Calculated properties

rhombohedral SrPdH6 (space group R-3m) by DFT (LDA) => mean electronic relative permittivity 5.575, long-wavelength refractive index (mean over directions) 2.361, birefringence (extraordinary less ordinary index) 0.083
tetragonal Zn2GeSe4 (space group I-42m) by DFT-PBEsol => mean electronic relative permittivity 8.050, long-wavelength refractive index (mean over directions) 2.837